compound; functional; interface separation energy [J m-2]; work of adhesion Wad (at most 2γ_metal) [J m-2]; equilibrium contact angle [degrees]; interface spacing [Å]
B-terminated Mo2B(001) covered by Fe(110); r²SCAN+rVV10; 4.90; 4.90; 43; 1.46